Calculated properties

According to a mean-field microkinetic model on r2SCAN+rVV10//rev-vdW-DF2 (worse than guessing on published processes), three-step thermal ALD of Rh on the Rh(111) surface with sequential Rh(CH₂CHCH₂)₃, NH₃ and H₂ exposures (doses: 10 Pa for 2 s then 100 Pa for 10 s then 100 Pa for 10 s, with 5 s purges) (remark: this model missed its lab check; the model has no sink for the precursor's carbon, so any that stays limits growth; no sign that the precursor is stable; the slab's lower magnetic state isn't used) has a highest temperature of the ALD window (scanned from 50 to 400 °C) of 400 °C.
At the a mean-field microkinetic model on optB88-vdW//rev-vdW-DF2 (worse than guessing on published processes) level, thermal Ru ALD on Ru(0001) with the precursor Ru(cod)(CO)₃ followed by O₂ as the first co-reactant and NH₃ as the second (doses: 10 Pa for 2 s then 100 Pa for 10 s then 100 Pa for 10 s, with 5 s purges, cod: 1,5-cyclooctadiene) (remark: this model missed its lab check; the model has no sink for the precursor's carbon, so any that stays limits growth; no sign that the precursor is stable) shows a highest temperature of the ALD window (scanned from 50 to 400 °C) of 400 °C.
At the a mean-field microkinetic model on optB88-vdW//rev-vdW-DF2 (worse than guessing on published processes) level, thermal (plasma-free) ALD of Ir on Ir(111), Ir(CH₂CHCH₂)₃ + N₂O chemistry (doses: 10 Pa for 2 s then 100 Pa for 10 s, with 5 s purges) (remark: this model missed its lab check; the precursor already loosens a ligand as it lands; the model has no sink for the precursor's carbon, so any that stays limits growth; no sign that the precursor is stable; near this end, the outcome rests on a by-product's vapour pressure, which is very unsure) shows a highest temperature of the ALD window (scanned from 50 to 400 °C) of 350 °C.